First-principles data

At the MACE-MPA-0 (machine-learned potential) level, SiGe<sub>2</sub>P<sub>4</sub> (Fd-3m) shows a formation enthalpy of 0.19 eV/atom.

At the PBEsol level, GaAl<sub>4</sub>PSb<sub>4</sub> (R3m) (+2% biaxial strain parallel to (0001)) shows an E<sub>strain</sub> of 7.999 meV atom⁻¹ and a direction-averaged in-plane stress σ<sub>ip</sub> (positive for tension) of 2.288 GPa.